DFT results

* Th2Hf2Cu2O (I4/mmm): r²SCAN (remark: the magnetic order is undecided) total magnetic moment per atom 0.15 μB/atom
* Ti2Ta5V2Ge3C6 (P63/mmc): r²SCAN (remark: the magnetic order is undecided) total magnetic moment per atom 0.05 μB/atom
* eta-Hf3N2 (R-3m): r2SCAN+rVV10 total magnetic moment per atom 0.00 μB/atom
* cubic pyrochlore Y2Ge2O7: r²SCAN total magnetic moment per atom 0.00 μB/atom
* TiTaB3 (Cmcm): r²SCAN total magnetic moment per atom 0.00 μB/atom
* HfTi3Fe4Sb4 (Pm): r²SCAN total magnetic moment per atom 0.01 μB/atom
* Mg2IrAl2 (P4/nmm): GGA-PBEsol total magnetic moment per atom 0.00 μB/atom
* TiTa2C (P4/nmm): GGA-PBEsol total magnetic moment per atom 0.00 μB/atom